When the ligand transfer F* + SiCl2(CH3)2 → Cl* + SiFCl(CH3)2, which hands Cl to a top Zn atom (originally bonded to 5 F) on ZnF2(110) (1.65 nm² cell) is calculated with r²SCAN+rVV10, the d(Cl–Zn) of the new bond in the product is 2.55 Å.